Within rev-vdW-DF2, the band of the bend of OH bonded to Si (mixed with the motion of the slab's own bonds; the higher in wavenumber of 2 such; one mode per cell) at the reacting site before the step O-H* + SiH3(NiPr2) → O-SiH3* + HNiPr2 on low-cristobalite SiO2(101) (single-silanol coverage: 4.9 nm⁻²) (supercell cross-section 1.6 nm²) (remark: such values missed their lab check in r2SCAN+rVV10) is found to have a wave number (harmonic) of 975 cm-1.

Within HSE06 at r²SCAN's lattice, the silicon–hydrogen complex (Si_{Hf}–H_{i}) in monoclinic hafnium oxide [P2_1/c] (charge -1, C1 symmetry, local vibrational mode: the 3rd highest of 6) (remark: its lab check passed, but had no case like this) is found to have a wave number within the harmonic approximation of 945 cm-1.

Within r²SCAN, C on Si's site next to a vacancy of N in beta-Si3N4 [P63/m] (charge +1, Cs symmetry, local vibrational mode: the highest of 2, mainly a stretch of N-C) is found to have a wave number within the harmonic approximation of 1290 cm-1, a harmonic frequency with ¹³C substituted for ¹²C at the defect C atom of 1259 cm-1 and a harmonic frequency ω with nitrogen-15 substituted for one nitrogen-14 atom at a distance of 1.38 Å from the defect's carbon of 1280 cm-1.

A loss peak (mostly the Si-H stretch of SiH bonded to three Si) in the infrared difference spectrum (after less before, reacting groups only, field normal to the surface, 20 cm-1 line width) of the step SiH2Cl* → SiH* + HCl(g) (at two bonded surface atoms (Ge-SiH2Cl and Ge-H)) on Si(110) slab with H atoms on the remaining surface sites (supercell cross-section 1.3 nm²) was studied in r²SCAN+rVV10 (remark: the product may have lower forms), where its wave number (harmonic) equals 2130 cm-1.

Boron at an interstitial site (B_{i}) in zinc-blende SiGe [F-43m] (an ordered alloy, charge +1, C3v symmetry, local vibrational mode: the 3rd highest of 3 found about its light atoms, mostly of atoms other than the defect's B, 2-fold degenerate, in a phonon gap) was studied in RPBE at r²SCAN's lattice (remark: its lab check passed, but had no case like this; the structure may be metastable in r2SCAN; further local modes may be missing), where its harmonic wavenumber for a supercell of 64 lattice sites with single-k-point sampling equals 258 cm-1.

Within r²SCAN, the carbon–hydrogen complex (C_{Al}–H_{i}) in alpha-alumina [R-3c] (charge 0, C3 symmetry, local vibrational mode: the 4th highest of 4, 2-fold degenerate) (remark: its lab check passed, but had no case like this) is found to have a wave number within the harmonic approximation of 956 cm-1 and a harmonic frequency with ¹³C substituted for ¹²C at the defect C atom of 934 cm-1.

Within rev-vdW-DF2, the band of the scissor of CH2 bonded to C and N (mixed with the antisymmetric deformation of CH3 bonded to C; antisymmetric deformation of CH3 bonded to N; 3 modes per cell) at the reacting site after the step N-H* + Hf(NEtMe)4 → N-Hf(NEtMe)3* + HNEtMe on AlN(10-10) with all Al on-top sites singly occupied by NH2 and all N on-top sites by H (supercell cross-section 0.9 nm²) (remark: the product may have lower forms) is found to have an intensity-weighted average harmonic wavenumber of 1434 cm-1.

Within PBEsol, the band of the Si-H stretch of SiH2 bonded to Ge and Si (2 modes per cell) at the reacting site after the step Si2H6(g) → Si2H5* + H* (at two bonded surface atoms (bare Ge and bare Ge)) on otherwise H-covered Ge(110) (1.4 nm² cell) (remark: the product may have lower forms) is found to have an intensity-weighted average harmonic wavenumber of 2097 cm-1.